Simulation summary

crystal & case & method & remark & shortest bond from adsorbate Co to surface Ge [Å] & shortest bond from adsorbate C to surface Si [Å] & largest change in Co-C bond length on adsorption [Å] & largest change in C-O bond length on adsorption [Å] & largest change in C-C bond length on adsorption [Å] \\
\hline
CoCp(CO)2 adsorbed on bare Si0.5Ge0.5(100), with buckled dimers (p(2×2)) & coverage 0.82 per nm², intact & r2SCAN+rVV10 & partly dissociated, with a bond stretched by over 18%; one random arrangement of the alloy & 2.36 & 1.99 & 0.330 & 0.040 & 0.028 \\